Calculated properties

Q: What does r2SCAN+rVV10 give for the reaction [C5H7O2]* + HfCp2Me2 → Me* + [C5H7O2]Hf(C5H5)2Me* (HfCp2Me2 = bis(cyclopentadienyl)dimethylhafnium) at a full inhibitor layer of acetylacetone (enol) (bound by Hacac → C5H7O2* + ½ H2; 2.7 per nm²) on pristine W(110) (1.48 nm² cell) (remark: an unconfirmed saddle)?
A: The QTAIM charge of the reacting W atom at the transition state is 0.08 e, the QTAIM charge of the reacting O atom at the transition state is -1.26 e, the QTAIM charge of the reacting Hf atom at the transition state is 2.22 e and the QTAIM charge of the reacting C atom at the transition state is -0.41 e.